Relaxed structures from a DFT study of La on Hf's site next to a vacancy of O in HfSiO4 (I41/amd)

They can include metastable forms and reference structures, such as a clean host or a free molecule. Learned potentials proposed many of the starting structures, and made any amorphous part.

A periodic cell (Hf29LaO119Si30, charge +1), relaxed in HSE06:
179
Lattice="9.8859 3.2953 8.9375 3.2953 -9.8859 -8.9375 -3.2953 9.8859 -8.9375" pbc="T T T"
O -0.005 1.154 -15.959
O 1.209 -3.301 -14.492
O 1.212 -0.014 -13.814
Hf 3.298 0.031 -13.403
Si 0.005 3.267 -13.361
O 3.296 -2.035 -13.054
O 3.315 2.108 -12.981
O 0.014 2.063 -12.294
O -0.002 4.497 -12.321
Si 3.297 -3.258 -12.001
Si 3.299 3.321 -11.906
O 2.085 0.033 -11.506
O 4.507 0.034 -11.508
O -2.091 6.625 -11.504
O 2.013 -3.318 -11.034
O 4.581 -3.31 -11.033
O 2.085 3.33 -10.836
O 4.517 3.339 -10.842
Si 3.297 0.082 -10.428
Hf 0.017 3.28 -10.412
Hf 6.572 3.285 -10.409
O 6.605 -1.205 -10.032
O 0.003 1.195 -10.016
O 6.567 1.213 -10.004
O -0.006 5.367 -10.006
O 3.292 -7.82 -9.426
O 3.302 1.301 -9.367
O 3.298 -1.081 -9.318
O 3.307 5.397 -9.342
La 3.298 -3.355 -8.987
Si 6.586 -0.008 -8.938
Hf 9.875 3.2 -8.884
Hf 3.303 3.324 -8.923
Si 0.007 6.589 -8.945
O 5.56 -3.307 -8.577
O 1.227 3.247 -8.503
O 5.382 3.309 -8.517
O 7.806 3.293 -8.494
O 5.276 -6.501 -7.926
O 1.196 -0.027 -7.881
O 7.8 -0.017 -7.867
O -1.206 6.603 -7.868
O 1.222 6.6 -7.871
O 5.38 -0.005 -7.849
Hf 3.313 6.606 -7.455
Si 6.697 -3.294 -7.448
Hf 3.306 0.003 -7.442
Si 0.017 3.236 -7.433
Si 6.586 3.296 -7.435
Hf 3.297 -6.714 -7.299
O 9.881 2.042 -7.015
O 3.295 2.088 -7.031
O 3.302 4.52 -7.026
O 3.288 -4.636 -6.921
O 3.272 -2.055 -6.902
O 6.622 -4.506 -6.368
O 6.619 -2.087 -6.365
O 6.582 2.084 -6.364
O 0.006 4.502 -6.418
O 6.602 4.517 -6.37
O 0.005 8.712 -6.387
O 0.004 2.058 -6.284
Hf 6.577 -0.003 -5.958
Si 3.298 3.299 -5.96
Hf 0.005 6.651 -6.011
Hf 6.613 -6.564 -5.931
Si 3.285 -3.337 -5.928
Si 9.881 3.24 -5.93
Hf 6.578 6.583 -5.945
O 8.663 -0.019 -5.568
O 2.093 6.603 -5.559
O 4.518 6.605 -5.566
O 4.514 -6.667 -5.507
O 4.479 0.032 -5.532
O 2.02 0.069 -5.525
O 8.676 6.504 -5.504
O 2.063 -3.33 -4.856
O 4.505 -3.333 -4.856
O 8.688 -3.321 -4.889
O 2.075 3.309 -4.89
O 4.505 3.287 -4.881
O 8.665 3.286 -4.874
O 2.079 9.901 -4.875
Hf 6.589 -3.286 -4.472
Si 3.256 0.015 -4.468
Si 9.872 -0.009 -4.488
Hf 6.584 3.288 -4.463
Hf 0.005 3.467 -4.549
Si 3.306 6.605 -4.484
O 0.006 5.44 -4.173
O 6.588 -5.366 -4.06
O 6.571 -1.212 -4.061
O 6.582 1.211 -4.061
O 6.581 5.379 -4.056
O 6.608 7.806 -4.05
O 9.942 -5.376 -3.381
O 3.269 -1.211 -3.406
O 9.829 -1.227 -3.424
O 3.232 1.217 -3.372
O 9.839 1.211 -3.426
O 3.352 5.382 -3.425
O 3.346 7.825 -3.421
O -0.005 1.498 -3.344
Hf 3.3 -3.295 -2.976
Hf 9.873 -3.286 -2.983
Si 6.57 0 -2.988
Hf 3.306 3.319 -2.982
Hf 9.885 3.275 -2.978
Si 6.609 6.586 -2.976
Hf 3.287 9.894 -2.982
O 5.376 -3.289 -2.557
O 7.799 -3.304 -2.572
O 5.375 3.28 -2.572
O 7.798 3.293 -2.562
O 5.389 9.917 -2.575
O 11.944 -3.123 -2.523
O 1.234 3.463 -2.529
Si -0.003 2.598 -1.991
O 5.351 0.001 -1.92
O 7.774 0.003 -1.909
O 5.403 6.593 -1.903
O 7.828 6.575 -1.909
O 1.212 -0.162 -1.826
Si 6.592 -3.285 -1.49
Hf 3.294 -0.002 -1.483
Hf 9.846 -0.019 -1.528
Si 6.582 3.287 -1.493
Hf 3.335 6.6 -1.516
Si 6.591 9.867 -1.484
O 9.946 -4.515 -1.072
O 3.308 -2.084 -1.079
O 9.836 -2.09 -1.094
O 3.236 2.091 -1.071
O 9.875 2.061 -1.107
O 3.341 4.518 -1.093
O 6.593 -2.075 -0.413
O 6.554 2.081 -0.413
O 6.583 4.493 -0.412
O 6.614 8.645 -0.426
O 6.58 11.048 -0.372
Si 9.931 -3.29 -0.011
Hf 6.545 0.003 -0.007
Si 3.248 3.318 -0.01
Si 9.878 3.265 -0.036
Hf 6.634 6.57 -0.005
O 10.916 -0.056 0.354
O 2.059 0.022 0.437
O 4.479 0.032 0.405
O 8.547 -0.001 0.444
O 8.7 6.519 0.427
O 4.635 6.597 0.45
O 11.195 -3.224 1.018
O 8.664 3.254 1.045
O 8.731 -3.31 1.08
O 4.448 3.295 1.089
Si 3.28 0.042 1.491
Si 9.778 -0.048 1.477
Hf 6.557 3.293 1.476
Hf 6.585 9.836 1.495
O 6.558 -1.205 1.91
O 6.553 1.233 1.917
O 6.627 5.352 1.912
O 6.643 7.781 1.91
O 9.847 -1.233 2.581
O 9.862 1.171 2.555
O 3.272 1.255 2.565
Hf 9.88 3.209 2.851
Si 6.578 0.011 2.98
Si 6.61 6.567 2.98
O 5.399 3.313 3.399
O 7.843 3.329 3.399
O 7.805 0.025 4.045
O 7.825 6.584 4.058
Hf 9.881 -0.015 4.476
Si 6.622 3.305 4.471
O 9.881 2.234 4.813
O 6.599 2.09 5.543
Si 9.879 3.213 6.07
O 8.658 3.137 7.112

A periodic cell (Hf29LaO119Si30, charge -1), relaxed in HSE06:
179
Lattice="9.8859 3.2953 8.9375 3.2953 -9.8859 -8.9375 -3.2953 9.8859 -8.9375" pbc="T T T"
O -0.007 1.173 -15.96
O 1.206 -3.294 -14.485
O 1.204 -0.02 -13.817
Hf 3.288 0.003 -13.41
Si 0.003 3.268 -13.394
O 3.297 -2.069 -13.051
O 3.311 2.09 -12.986
O 0.008 2.065 -12.309
O 0.005 4.49 -12.331
Si 3.296 -3.294 -11.993
Si 3.303 3.307 -11.916
O 2.081 0.023 -11.511
O 4.504 0.019 -11.509
O -2.082 6.587 -11.494
O 2.005 -3.308 -11.029
O 4.586 -3.309 -11.029
O 2.088 3.322 -10.848
O 4.518 3.329 -10.847
Si 3.293 0.071 -10.428
Hf 0.02 3.286 -10.424
Hf 6.589 3.299 -10.426
Si 3.298 -6.465 -10.312
O 6.604 -1.205 -10.031
O 0.007 1.207 -10.002
O 6.582 1.217 -10.011
O 0.004 5.375 -10.015
O 3.298 1.303 -9.382
O 3.293 -7.817 -9.34
O 3.29 -1.083 -9.317
O 3.309 5.393 -9.344
La 3.296 -3.413 -8.973
Si 6.588 -0.003 -8.942
Hf 3.303 3.317 -8.928
Si 0.002 6.59 -8.943
O 5.571 -3.29 -8.571
O 1.229 3.295 -8.522
O 5.382 3.304 -8.521
O 7.802 3.293 -8.521
O 5.366 -6.559 -7.864
O 1.203 -0.006 -7.852
O 5.385 0.001 -7.855
O 7.805 -0.01 -7.873
O -1.212 6.59 -7.87
O 1.216 6.59 -7.871
Hf 3.297 -6.673 -7.414
Si 6.706 -3.293 -7.444
Hf 3.292 -0.02 -7.444
Si 0.021 3.286 -7.44
Si 6.591 3.297 -7.446
Hf 3.3 6.597 -7.448
O 3.294 2.08 -7.034
O 9.876 2.058 -7.031
O 3.298 4.511 -7.023
O 3.298 -4.631 -6.892
O 3.298 -2.058 -6.892
O 6.631 -4.505 -6.366
O 6.635 -2.084 -6.362
O 0.006 2.075 -6.368
O 6.595 2.083 -6.374
O 0.01 4.507 -6.389
O 6.59 4.512 -6.375
O -0.011 8.679 -6.391
Hf 6.593 -6.581 -5.952
Hf 0 -0.001 -5.953
Hf 6.586 -0.001 -5.963
Si 3.294 3.288 -5.956
Hf 0 6.585 -5.98
Hf 6.592 6.594 -5.956
Si 3.299 -3.334 -5.915
Si 9.875 3.257 -5.948
O 8.666 -0.008 -5.563
O 4.515 6.594 -5.563
O 4.519 -6.66 -5.521
O 2.072 0.019 -5.531
O 4.514 0.023 -5.53
O 8.667 6.52 -5.519
O 2.091 6.588 -5.549
O 8.692 -3.311 -4.89
O 2.083 3.292 -4.878
O 4.509 3.28 -4.886
O 8.662 3.288 -4.878
O 2.069 9.887 -4.876
O 2.077 -3.328 -4.846
O 4.52 -3.325 -4.845
Hf 6.607 -3.293 -4.464
Si 3.292 0 -4.467
Si 9.872 -0.006 -4.478
Hf 6.579 3.293 -4.465
Si 3.308 6.589 -4.478
Hf 0.007 3.292 -4.425
O 6.59 -5.374 -4.061
O 6.581 -1.212 -4.056
O -0.011 1.202 -4.054
O 6.589 1.213 -4.058
O 0.001 5.377 -4.124
O 6.582 5.373 -4.054
O 6.602 7.798 -4.058
O 9.897 -5.38 -3.39
O 3.289 -1.218 -3.396
O 9.834 -1.225 -3.415
O 3.284 1.208 -3.383
O 9.834 1.216 -3.415
O 3.35 5.369 -3.416
O 3.342 7.813 -3.417
Hf 3.299 -3.304 -2.974
Hf 9.92 -3.294 -2.976
Si 6.575 0.001 -2.984
Hf 3.268 3.297 -2.975
Hf 9.88 3.284 -2.973
Si 6.605 6.586 -2.982
Hf 3.289 9.886 -2.984
O 5.384 -3.293 -2.554
O 7.812 -3.297 -2.568
O 5.37 3.288 -2.567
O 7.795 3.299 -2.563
O 5.379 9.884 -2.57
O 11.982 -3.293 -2.545
O 1.205 3.294 -2.549
O 1.204 -0.012 -1.904
O 5.355 0.001 -1.917
O 7.779 0.003 -1.904
O 5.401 6.594 -1.903
O 7.825 6.583 -1.915
Si 6.602 -3.287 -1.49
Hf 3.276 0.003 -1.495
Hf 9.855 -0.001 -1.51
Si 6.58 3.295 -1.491
Hf 3.326 6.595 -1.51
Si 6.589 9.882 -1.49
O 9.9 -4.509 -1.066
O 3.293 -2.082 -1.077
O 9.873 -2.084 -1.086
O 3.283 2.083 -1.065
O 9.866 2.084 -1.088
O 3.311 4.508 -1.086
O 6.587 -2.076 -0.414
O 6.567 2.085 -0.414
O 6.598 4.505 -0.414
O 6.604 8.669 -0.416
O 6.582 11.093 -0.415
Hf 13.171 -6.591 -0.009
Si 9.896 -3.289 -0.003
Hf 6.54 0.004 -0.006
Si 3.288 3.304 -0.001
Si 9.883 3.285 0.004
Hf 6.643 6.586 -0.004
O 2.06 0.004 0.413
O 4.475 0.009 0.404
O 10.907 -0.003 0.368
O 8.705 6.578 0.408
O 8.54 0.006 0.453
O 4.643 6.592 0.453
O 8.683 -3.291 1.072
O 11.111 -3.266 1.075
O 4.498 3.303 1.078
O 8.666 3.279 1.074
Si 3.271 0.008 1.486
Si 9.772 0.001 1.495
Hf 6.588 3.294 1.49
Hf 6.589 9.872 1.486
O 6.547 -1.215 1.912
O 6.539 1.22 1.913
O 6.643 5.366 1.915
O 6.642 7.8 1.914
O 9.842 -1.212 2.574
O 3.279 1.221 2.562
O 9.849 1.208 2.577
Si 6.568 0.003 2.979
Si 6.62 6.583 2.984
O 5.377 3.304 3.397
O 7.801 3.283 3.395
O 7.789 0.01 4.048
O 7.822 6.587 4.07
Hf 9.882 -0.001 4.472
Si 6.591 3.295 4.471
O 9.886 2.076 4.888
O 6.585 2.083 5.546
Si 9.878 3.292 5.96
O 8.666 3.28 7.034

A periodic cell (Hf29LaO119Si30, charge -2, net moment 1 μB), relaxed in HSE06:
179
Lattice="9.8859 3.2953 8.9375 3.2953 -9.8859 -8.9375 -3.2953 9.8859 -8.9375" pbc="T T T"
O -0.007 1.146 -15.99
O 1.204 -3.3 -14.483
O 1.201 -0.012 -13.82
Hf 3.286 -0.01 -13.405
Si 0.002 3.277 -13.381
O 3.296 -2.083 -13.056
O 3.32 2.079 -12.981
O 0.006 2.072 -12.295
O 0.005 4.5 -12.317
Si 3.296 -3.303 -11.973
Si 3.304 3.297 -11.915
O 2.08 -0.002 -11.512
O 4.502 -0.007 -11.509
O -2.084 6.593 -11.482
O 1.985 -3.251 -11.039
O 4.606 -3.25 -11.038
O 2.088 3.312 -10.846
O 4.517 3.316 -10.842
Si 3.299 -6.38 -10.352
Si 3.291 0.014 -10.42
Hf 0.016 3.29 -10.421
Hf 6.59 3.302 -10.428
O 6.617 -1.199 -10.035
O 0.006 1.211 -9.999
O 6.579 1.219 -10.013
O 0.004 5.378 -10.005
O 3.295 -7.767 -9.369
O 3.295 1.268 -9.392
O 3.289 -1.141 -9.314
O 3.31 5.38 -9.343
Hf 3.286 -9.825 -8.957
La 3.295 -3.631 -8.975
Si 6.589 0 -8.944
Hf 3.304 3.29 -8.933
Si 0.002 6.594 -8.936
O 5.559 -3.269 -8.566
O 1.227 3.292 -8.525
O 5.383 3.297 -8.522
O 7.8 3.297 -8.527
O 1.198 -0.01 -7.854
O 5.388 0 -7.857
O 7.804 -0.006 -7.874
O -1.213 6.592 -7.867
O 1.218 6.592 -7.867
O 5.387 -6.568 -7.838
Hf 3.292 -0.066 -7.466
Hf 3.296 -6.652 -7.386
Si 6.693 -3.289 -7.44
Si 0.018 3.288 -7.444
Si 6.593 3.297 -7.447
Hf 3.301 6.587 -7.448
O 9.875 2.042 -7.018
O 3.301 2.064 -7.049
O 3.305 4.499 -7.033
O 3.299 -2.051 -6.883
O 3.299 -4.628 -6.791
O 6.62 -4.5 -6.359
O 6.634 -2.082 -6.357
O 0.002 2.072 -6.38
O 6.602 2.083 -6.375
O 0.01 4.509 -6.394
O 6.584 4.51 -6.374
O -0.014 8.676 -6.393
Hf 6.585 -6.584 -5.952
Hf 0.002 -0.002 -5.956
Hf 6.584 -0.002 -5.963
Si 3.301 3.271 -5.971
Si 9.874 3.256 -5.956
Hf -0.001 6.582 -5.969
Hf 6.597 6.595 -5.957
Si 3.301 -3.304 -5.89
O 8.663 -0.017 -5.563
O 4.515 6.587 -5.568
O 4.536 -6.657 -5.479
O 2.072 0.015 -5.53
O 4.52 0.017 -5.527
O 8.648 6.525 -5.477
O 2.093 6.584 -5.55
O 8.689 -3.308 -4.894
O 2.086 3.285 -4.903
O 4.512 3.272 -4.895
O 8.661 3.301 -4.882
O 2.069 9.883 -4.877
O 2.076 -3.287 -4.818
O 4.523 -3.284 -4.815
Hf 6.607 -3.293 -4.454
Si 3.295 0 -4.471
Si 9.869 -0.007 -4.479
Hf 6.577 3.296 -4.464
Si 3.311 6.588 -4.479
Hf 0.007 3.281 -4.428
O 6.599 -5.377 -4.052
O -0.014 1.188 -4.081
O 6.593 1.215 -4.055
O 0.003 5.373 -4.117
O 6.588 -1.211 -4.049
O 6.569 5.374 -4.049
O 6.589 7.804 -4.05
O 9.882 -5.384 -3.395
O 3.29 -1.208 -3.385
O 9.838 -1.223 -3.414
O 3.297 1.209 -3.388
O 9.815 1.222 -3.426
O 3.347 5.368 -3.419
O 3.361 7.817 -3.427
Hf 3.299 -3.294 -2.961
Hf 9.938 -3.296 -2.984
Si 6.581 0.003 -2.981
Hf 3.251 3.294 -2.986
Hf 9.88 3.287 -2.977
Si 6.596 6.589 -2.98
Hf 3.287 9.883 -2.986
O 11.973 -3.357 -2.596
O 7.816 -3.298 -2.563
O 1.214 3.23 -2.602
O 5.367 3.288 -2.566
O 7.793 3.303 -2.566
O 5.376 9.897 -2.568
O 5.387 -3.298 -2.541
O 1.206 0.004 -1.914
O 5.361 0.002 -1.913
O 7.783 0.002 -1.899
O 5.395 6.595 -1.897
O 7.819 6.588 -1.914
Si 6.608 -3.297 -1.484
Hf 3.277 0.011 -1.497
Hf 9.872 0.008 -1.509
Si 6.577 3.296 -1.493
Hf 3.308 6.602 -1.508
Si 6.584 9.902 -1.483
O 9.893 -4.51 -1.064
O 3.295 -2.077 -1.07
O 9.903 -2.083 -1.084
O 3.288 2.084 -1.063
O 9.85 2.09 -1.094
O 3.281 4.51 -1.085
O 6.588 -2.082 -0.411
O 6.571 2.084 -0.416
O 6.599 4.507 -0.418
O 6.595 8.68 -0.417
O 6.579 11.115 -0.414
Si 9.899 -3.289 0
Hf 6.546 0 -0.005
Si 3.284 3.305 0.001
Si 9.879 3.285 0.002
Hf 6.632 6.592 -0.007
O 2.065 0.007 0.407
O 4.48 0.008 0.407
O 10.916 0.022 0.371
O 8.699 6.583 0.406
O 8.544 0.001 0.461
O 4.633 6.586 0.458
O 8.673 -3.283 1.062
O 11.089 -3.277 1.101
O 4.508 3.31 1.067
O 8.662 3.279 1.072
Si 3.272 0.008 1.485
Si 9.782 0.005 1.497
Hf 6.585 3.295 1.488
Hf 6.588 9.884 1.483
O 6.547 -1.218 1.913
O 6.539 1.218 1.911
O 6.634 5.367 1.908
O 6.631 7.801 1.904
O 9.853 -1.206 2.578
O 3.285 1.217 2.564
O 9.846 1.21 2.582
Si 6.569 0.001 2.978
Si 6.61 6.586 2.975
O 5.374 3.3 3.391
O 7.798 3.281 3.392
O 7.789 0.014 4.046
O 7.818 6.59 4.048
Hf 9.884 0.003 4.479
Si 6.587 3.292 4.467
O 9.882 2.074 4.894
O 6.582 2.08 5.542
Si 9.878 3.299 5.954
O 8.663 3.295 7.025

A periodic cell (Hf29LaO119Si30, charge +1), relaxed in DD-r2SCAN (26.9% exact exchange):
179
Lattice="9.8282 3.2761 8.9057 3.2761 -9.8282 -8.9057 -3.2761 9.8282 -8.9057" pbc="T T T"
O -0.007 1.143 -15.9
O 1.202 -3.282 -14.436
O 1.205 -0.015 -13.769
Hf 3.277 0.031 -13.355
Si 0.004 3.246 -13.315
O 3.276 -2.021 -13.007
O 3.295 2.094 -12.93
O 0.013 2.049 -12.254
O -0.003 4.472 -12.283
Si 3.276 -3.237 -11.962
Si 3.279 3.3 -11.864
O 2.069 0.028 -11.461
O 4.48 0.029 -11.463
O -2.079 6.588 -11.458
O 1.996 -3.297 -11.004
O 4.556 -3.289 -11.003
O 2.071 3.308 -10.8
O 4.491 3.318 -10.807
Si 3.276 0.069 -10.389
Hf 0.016 3.26 -10.375
Hf 6.532 3.266 -10.372
O 6.569 -1.198 -9.994
O 0.002 1.19 -9.976
O 6.527 1.208 -9.964
O -0.008 5.333 -9.966
O 3.272 -7.774 -9.392
O 3.276 -1.09 -9.29
O 3.282 1.285 -9.338
O 3.286 5.361 -9.312
La 3.278 -3.37 -8.959
Si 6.546 -0.008 -8.906
Hf 9.816 3.18 -8.853
Hf 3.282 3.3 -8.891
Si 0.005 6.55 -8.913
O 5.528 -3.278 -8.544
O 1.22 3.227 -8.469
O 5.347 3.29 -8.483
O 7.76 3.274 -8.46
O 5.24 -6.456 -7.906
O 1.188 -0.026 -7.857
O 5.346 -0.007 -7.825
O 7.755 -0.017 -7.844
O -1.202 6.564 -7.844
O 1.215 6.561 -7.847
Si 6.657 -3.272 -7.421
Hf 3.284 -0.006 -7.42
Si 0.016 3.218 -7.407
Si 6.546 3.278 -7.408
Hf 3.293 6.565 -7.428
Hf 3.277 -6.68 -7.275
O 9.822 2.025 -6.986
O 3.274 2.07 -7.003
O 3.28 4.492 -6.997
O 3.266 -4.616 -6.88
O 3.25 -2.047 -6.878
O 0.005 4.477 -6.398
O 6.564 4.493 -6.352
O 0.003 8.66 -6.37
O 6.58 -4.48 -6.35
O 6.581 -2.072 -6.344
O 0.002 2.046 -6.265
O 6.542 2.071 -6.346
Hf 0.004 6.61 -5.99
Hf 6.573 -6.524 -5.909
Si 3.264 -3.318 -5.904
Hf 6.536 -0.002 -5.937
Si 9.821 3.217 -5.909
Si 3.277 3.276 -5.939
Hf 6.539 6.546 -5.923
O 4.489 -6.633 -5.485
O 4.453 0.029 -5.509
O 8.609 -0.02 -5.545
O 2.005 0.068 -5.5
O 8.621 6.461 -5.481
O 2.077 6.563 -5.535
O 4.492 6.566 -5.543
O 8.634 -3.303 -4.875
O 2.06 3.286 -4.875
O 4.479 3.265 -4.868
O 8.611 3.267 -4.861
O 2.063 9.844 -4.862
O 2.048 -3.307 -4.84
O 4.479 -3.31 -4.84
Hf 6.549 -3.267 -4.455
Si 3.235 0.015 -4.452
Si 9.812 -0.009 -4.472
Hf 0.004 3.445 -4.532
Si 3.286 6.566 -4.468
Hf 6.545 3.27 -4.447
O 0.004 5.407 -4.156
O 6.546 -5.334 -4.041
O 6.532 -1.207 -4.041
O 6.541 1.206 -4.043
O 6.539 5.347 -4.037
O 6.569 7.764 -4.031
O 9.883 -5.342 -3.37
O 3.248 -1.205 -3.397
O 9.768 -1.222 -3.415
O 3.211 1.212 -3.364
O 9.777 1.205 -3.419
O 3.334 5.349 -3.418
O 3.327 7.781 -3.414
O -0.007 1.493 -3.329
Hf 3.279 -3.276 -2.964
Hf 9.812 -3.266 -2.971
Si 6.53 0.001 -2.977
Hf 3.287 3.3 -2.971
Hf 9.826 3.256 -2.967
Si 6.57 6.548 -2.966
Hf 3.266 9.837 -2.972
O 7.753 -3.287 -2.559
O 5.341 3.26 -2.559
O 5.354 9.861 -2.562
O 5.341 -3.271 -2.543
O 11.871 -3.099 -2.504
O 7.752 3.275 -2.549
O 1.227 3.448 -2.513
Si -0.005 2.588 -1.98
O 5.316 0.001 -1.916
O 7.727 0.004 -1.905
O 7.784 6.536 -1.907
O 5.37 6.556 -1.9
O 1.203 -0.159 -1.824
Si 6.552 -3.269 -1.483
Hf 3.272 -0.002 -1.478
Hf 9.785 -0.016 -1.523
Si 6.543 3.267 -1.487
Hf 3.316 6.564 -1.511
Si 6.55 9.809 -1.478
O 9.888 -4.489 -1.064
O 3.287 -2.07 -1.071
O 9.772 -2.074 -1.086
O 9.812 2.049 -1.1
O 3.214 2.078 -1.063
O 3.325 4.496 -1.086
O 6.553 -2.063 -0.415
O 6.514 2.068 -0.415
O 6.542 4.468 -0.414
O 6.573 8.592 -0.429
O 6.54 10.985 -0.374
Si 9.87 -3.269 -0.011
Hf 6.504 0.002 -0.008
Si 9.818 3.247 -0.035
Si 3.228 3.301 -0.011
Hf 6.596 6.531 -0.005
O 2.043 0.022 0.438
O 4.451 0.034 0.407
O 8.493 -0.001 0.448
O 10.85 -0.048 0.356
O 8.647 6.481 0.429
O 4.609 6.559 0.455
O 11.13 -3.198 1.008
O 8.609 3.237 1.038
O 8.676 -3.291 1.074
O 4.422 3.276 1.082
Si 3.258 0.043 1.486
Si 9.719 -0.045 1.473
Hf 6.517 3.273 1.471
Hf 6.545 9.777 1.49
O 6.516 -1.2 1.907
O 6.513 1.227 1.914
O 6.589 5.319 1.91
O 6.605 7.736 1.908
O 9.801 1.167 2.544
O 9.789 -1.226 2.568
O 3.249 1.25 2.551
Hf 9.82 3.193 2.842
Si 6.537 0.011 2.969
Si 6.571 6.527 2.971
O 5.365 3.295 3.391
O 7.798 3.311 3.393
O 7.759 0.025 4.026
O 7.78 6.544 4.043
Hf 9.821 -0.01 4.461
Si 6.581 3.287 4.456
O 9.821 2.218 4.799
O 6.558 2.077 5.519
Si 9.819 3.195 6.046
O 8.605 3.121 7.082

A periodic cell (Hf29LaO119Si30, charge -1), relaxed in DD-r2SCAN (26.9% exact exchange):
179
Lattice="9.8282 3.2761 8.9057 3.2761 -9.8282 -8.9057 -3.2761 9.8282 -8.9057" pbc="T T T"
O -0.008 1.167 -15.9
O 1.2 -3.273 -14.427
O 1.197 -0.018 -13.772
Hf 3.267 0.006 -13.362
Si 0.003 3.249 -13.346
O 3.276 -2.052 -13.002
O 3.291 2.078 -12.934
O 0.007 2.054 -12.267
O 0.004 4.468 -12.292
Si 3.275 -3.271 -11.952
Si 3.283 3.29 -11.873
O 2.066 0.024 -11.466
O 4.478 0.02 -11.464
O -2.069 6.55 -11.447
O 1.989 -3.284 -10.997
O 4.562 -3.285 -10.996
O 2.074 3.305 -10.812
O 4.493 3.312 -10.812
Si 3.272 0.07 -10.39
Hf 0.02 3.269 -10.386
Hf 6.55 3.281 -10.387
Si 3.278 -6.432 -10.276
O 6.566 -1.197 -9.992
O 0.007 1.204 -9.961
O 6.542 1.213 -9.97
O 0.003 5.343 -9.974
O 3.278 1.297 -9.353
O 3.273 -7.774 -9.309
O 3.269 -1.077 -9.286
O 3.289 5.362 -9.314
La 3.276 -3.402 -8.94
Si 6.548 -0.001 -8.91
Hf 3.283 3.3 -8.896
Si 0.001 6.553 -8.91
O 5.54 -3.264 -8.536
O 1.223 3.277 -8.487
O 5.348 3.286 -8.486
O 7.757 3.275 -8.485
O 5.334 -6.52 -7.838
O 1.196 -0.004 -7.826
O 5.351 0.003 -7.83
O 7.76 -0.009 -7.848
O -1.208 6.553 -7.845
O 1.21 6.553 -7.845
Hf 3.277 -6.635 -7.388
Si 6.668 -3.27 -7.415
Hf 3.272 -0.019 -7.417
Si 0.021 3.269 -7.413
Si 6.552 3.279 -7.418
Hf 3.279 6.56 -7.42
O 9.817 2.045 -7.001
O 3.273 2.067 -7.005
O 3.278 4.488 -6.993
O 3.278 -4.607 -6.856
O 3.278 -2.043 -6.861
O 6.556 2.071 -6.354
O 0.009 4.483 -6.369
O 6.55 4.489 -6.355
O -0.012 8.628 -6.372
O 6.59 -4.478 -6.346
O 6.596 -2.068 -6.341
O 0.005 2.063 -6.348
Hf -0.001 6.549 -5.958
Hf 6.554 -6.541 -5.93
Si 3.279 -3.313 -5.89
Hf -0.001 0.001 -5.931
Hf 6.546 0.001 -5.94
Si 9.816 3.239 -5.926
Si 3.274 3.269 -5.934
Hf 6.553 6.557 -5.934
O 4.494 -6.623 -5.497
O 2.058 0.022 -5.507
O 4.488 0.025 -5.505
O 8.613 -0.007 -5.539
O 8.614 6.481 -5.494
O 2.075 6.551 -5.524
O 4.489 6.558 -5.539
O 8.639 -3.291 -4.876
O 2.069 3.274 -4.863
O 4.483 3.261 -4.872
O 8.609 3.271 -4.864
O 2.054 9.831 -4.861
O 2.062 -3.305 -4.83
O 4.495 -3.302 -4.828
Si 3.271 0.002 -4.45
Si 9.813 -0.005 -4.461
Si 3.288 6.552 -4.461
Hf 6.567 -3.272 -4.447
Hf 0.006 3.274 -4.409
Hf 6.54 3.276 -4.448
O 0 5.346 -4.104
O 6.55 -5.339 -4.042
O 6.542 -1.205 -4.035
O -0.013 1.198 -4.035
O 6.55 1.21 -4.038
O 6.542 5.342 -4.035
O 6.563 7.756 -4.038
O 9.838 -5.345 -3.381
O 3.268 -1.211 -3.387
O 9.774 -1.218 -3.406
O 3.264 1.205 -3.373
O 9.773 1.212 -3.406
O 3.332 5.337 -3.407
O 3.324 7.77 -3.409
Hf 3.279 -3.283 -2.962
Hf 9.86 -3.274 -2.964
Si 6.535 0.004 -2.972
Hf 3.25 3.279 -2.964
Hf 9.821 3.267 -2.962
Si 6.566 6.55 -2.971
Hf 3.269 9.83 -2.973
O 7.767 -3.277 -2.554
O 5.336 3.27 -2.552
O 5.344 9.828 -2.556
O 5.35 -3.273 -2.539
O 11.91 -3.274 -2.531
O 1.198 3.274 -2.535
O 7.75 3.282 -2.549
O 1.197 -0.011 -1.9
O 5.32 0.003 -1.913
O 7.733 0.005 -1.899
O 7.781 6.546 -1.911
O 5.369 6.557 -1.899
Si 6.563 -3.267 -1.483
Hf 3.255 0.005 -1.489
Hf 9.795 0.002 -1.503
Si 6.541 3.277 -1.485
Hf 3.308 6.559 -1.504
Si 6.549 9.825 -1.483
O 9.841 -4.483 -1.057
O 3.273 -2.066 -1.067
O 9.814 -2.068 -1.077
O 3.263 2.071 -1.056
O 9.806 2.073 -1.081
O 3.292 4.486 -1.077
O 6.547 -2.06 -0.416
O 6.528 2.073 -0.416
O 6.558 4.482 -0.416
O 6.564 8.617 -0.417
O 6.542 11.03 -0.417
Hf 13.092 -6.554 -0.008
Si 9.836 -3.267 -0.001
Hf 6.499 0.006 -0.006
Si 3.269 3.287 0
Si 9.824 3.267 0.005
Hf 6.605 6.549 -0.003
O 2.044 0.005 0.416
O 4.448 0.012 0.407
O 10.84 0.003 0.37
O 8.653 6.541 0.412
O 8.486 0.008 0.458
O 4.618 6.555 0.457
O 8.628 -3.27 1.065
O 11.045 -3.246 1.07
O 4.474 3.286 1.072
O 8.613 3.261 1.067
Si 3.25 0.01 1.482
Si 9.713 0.004 1.492
Hf 6.549 3.276 1.486
Hf 6.55 9.815 1.482
O 6.506 -1.207 1.91
O 6.499 1.216 1.911
O 6.605 5.335 1.913
O 6.604 7.757 1.912
O 3.259 1.218 2.55
O 9.784 -1.204 2.561
O 9.79 1.205 2.567
Si 6.528 0.004 2.97
Si 6.581 6.546 2.975
O 5.343 3.287 3.39
O 7.757 3.265 3.388
O 7.744 0.012 4.029
O 7.777 6.551 4.054
Hf 9.823 0.001 4.457
Si 6.552 3.278 4.456
O 9.827 2.065 4.876
O 6.546 2.071 5.523
Si 9.819 3.275 5.94
O 8.613 3.262 7.007
